Within r2SCAN-D4/SMD//B3LYP-D4, the aqueous cleavage of the Si-O bond of Si(OSiH3)F2-OSiH3 (a cluster model of SiO2) by HF2⁻ with NH4⁺ (3 further explicit waters, etchant at 1 mol/L, its parts already together, associative path) (remark: this method missed its lab check) is found to have a maximum Gibbs energy rise from the reactants or any minimum to a later transition state at 25 °C of 20.7 kJ/mol and a log10(k_Eyring/s⁻¹) per bond at 25 °C with 1 mol/L pre-associated etchant of 9.2.
Within r2SCAN-D4/SMD//B3LYP-D4, the aqueous cleavage of the Si-O bond of SiF3-OPO(OH)2 (a cluster model of phosphosilicate glass) by HF with H3O⁺ (3 extra explicit H2O, [preassociated etchant] = 1 M, associative mechanism) (remark: this method missed its lab check) is found to have a maximum Gibbs energy rise from the reactants or any minimum to a later transition state at 25 °C of 23.6 kJ/mol and a log10(k_Eyring/s⁻¹) per bond at 25 °C with 1 mol/L pre-associated etchant of 8.7.
Within ωB97M-V/C-PCM//B3LYP-D4, Si–H bond cleavage in SiH2(SiH3)-H (Si cluster model) by H2O in aqueous solution (direct pathway with no adduct intermediate, in pure water, 3 extra water molecules treated explicitly) (remark: this method missed its lab check) is found to have a maximum Gibbs energy rise from the reactants or any minimum to a later transition state at 25 °C of 139.1 kJ/mol and a log10 of the Eyring rate constant per bond (s⁻¹) in pure water at 25 °C of -11.6.
Within ωB97M-V/C-PCM//B3LYP-D4, the aqueous cleavage of the Si-Cl bond of SiH(SiH3)2-Cl (a cluster model of silicon after a halogen's etch) by water (3 further explicit waters, in pure water, associative path) (remark: this method missed its lab check; rough, as its top isn't a saddle) is found to have a maximum Gibbs energy rise from the reactants or any minimum to a later transition state at 25 °C of 34.7 kJ/mol and a log10 of the Eyring rate constant per bond (s⁻¹) in pure water at 25 °C of 6.7.